Simulation summary

compound	system	functional	migration barrier E_m [eV]
InP	interstitial K diffusion, path: the lowest for long-range travel, charge +1	HSE06 hybrid DFT	1.30